formula; space group; method; result
orthorhombic Ca₃Bi₄ intermetallic; Cmcm; r2SCAN+rVV10; "minimum Bi–Bi interatomic distance 3.21 Å; dNN(Ca–Bi) 3.24 Å"
monoclinic TlNiNpS₃ (thallium nickel neptunium sulfide); P2₁/m; r2SCAN meta-GGA; "dNN(Ni–S) 2.26 Å; dNN(Np–S) 2.66 Å; dNN(Tl–S) 3.23 Å"
SrAg2GaF8; P2/m; r2SCAN meta-GGA; "dNN(Ga–F) 1.90 Å; dNN(Ag–F) 2.24 Å; dNN(Sr–F) 2.43 Å"
monoclinic CoTeSe₂; P2₁/m; r2SCAN+rVV10; "dNN(Co–Se) 2.35 Å; minimum Te–Te interatomic distance 2.77 Å"
GaGe3Cl7; C2/m; r2SCAN+rVV10; "dNN(Ge–Cl) 2.63 Å; dNN(Ga–Cl) 3.02 Å"
tetragonal Zr₂NiIr₃Si₄ (zirconium nickel iridium silicide); P-4m2; r2SCAN meta-GGA; "dNN(Ir–Si) 2.34 Å; dNN(Ni–Si) 2.38 Å; dNN(Zr–Si) 2.88 Å"
orthorhombic TmAlS₃ (thulium aluminum sulfide); Ama2; r2SCAN+rVV10; "dNN(Al–S) 2.21 Å; dNN(Tm–S) 2.62 Å"
Fe10O9F11; Pm; r2SCAN+U; "dNN(Fe–O) 1.85 Å; dNN(Fe–F) 1.99 Å"
Cu4AuSn; F-43m; r2SCAN meta-GGA; "minimum Cu–Cu interatomic distance 2.46 Å; dNN(Cu–Au) 2.89 Å; dNN(Cu–Sn) 2.89 Å"
orthorhombic Ce₃WN₆ (cerium tungsten nitride); Cmc2₁; r2SCAN meta-GGA; "dNN(W–N) 1.84 Å; dNN(Ce–N) 2.22 Å"
tetragonal Gd₂GeWO₈; I-4; r2SCAN meta-GGA; "dNN(Ge–O) 1.78 Å; dNN(W–O) 1.79 Å; dNN(Gd–O) 2.37 Å"
Ba3PaTi2O9; P-3m1; r2SCAN meta-GGA; "dNN(Ti–O) 2.00 Å; dNN(Pa–O) 2.17 Å; dNN(Ba–O) 2.85 Å"